Computed values

La2Ir2Au [Immm]; PET-OMat-S (machine-learned potential); lowest zone-center optical phonon frequency (negative if imaginary) 46.88 cm^-1
Pt3Cd2Cu [P-3m1], on the lattice of Pt3Ag2Cu; GGA-PBEsol (remark: without LO-TO splitting); highest Γ-point phonon frequency 251 cm^-1